Computed values

When a (11-20)-oriented film of PbTe (about 11 Å thick, with Ge for the outermost Pb) is calculated with r²SCAN, the electron affinity is 4.61 eV.
We ran GGA-PBEsol on ordered GaP0.5As0.5 in P4/mmm, #123 and found that its elastic constant C33 is 171.5 GPa, its elastic constant C44 is 16.95 GPa, its Poisson's ratio (Hill average) is 0.355, its longitudinal speed of sound in a polycrystal is 4.712 km/s, its transverse speed of sound in a polycrystal is 2.231 km/s and its elastic Debye temperature is 287.3 K.
When a (110)-oriented surface of CuNiTe in F-43m, #216 (6.1 Å film) is calculated with GGA-PBEsol, the mean distance to the nearest neighbour is 2.412 Å, the distance between the film's outermost nuclei is 4.466 Å and the shortest distance between two atoms is 2.352 Å.
We ran r²SCAN on a (100)-oriented surface of α-ThCl4 (9.7 Å film) and found that its ionization energy is 8.64 eV.
We ran HSE on a (010)-oriented surface of Ti5Sb in Cmmm, #65 (6.5 Å film) (remark: doubtful: it includes the strain energy of another functional's geometry) and found that its surface energy is 2.33 J/m2.
When indium at the gallium position (In_Ga) (12-fold site) in Ga2Ir in P-62m, #189 (1 in 18) is calculated with BEEF-vdW, the density of states within about 0.4 eV of the Fermi level is 0.327 states/eV per atom.
We ran mTASK on Pt2TaSSe5 in P3m1, #156 and found that its density of states within about 0.4 eV of the Fermi level is 0.189 states/eV per atom.
We ran r²SCAN on a (110)-oriented film of MoNb8 (about 14 Å thick) and found that its work function is 4.59 eV.
We ran vdW-DF-cx on a sheet of rhombohedral CrCl3 in R-3 (1 layer) and found that its electron affinity is 4.90 eV.
When a (110)-oriented surface of AlZn in P4/mmm, #123 (7.9 Å film) is calculated with HSE (remark: doubtful: it includes the strain energy of another functional's geometry), the surface energy is 0.94 J/m2.
We ran MACE-MPA-0 (machine-learned potential) on GaAlNi5Mn in Fmm2, #42 and found that its volume is 11.9 Å³/atom.
We ran GGA-PBEsol on CoFeMnTi in F-43m, #216 and found that its elastic Debye temperature is 508.8 K.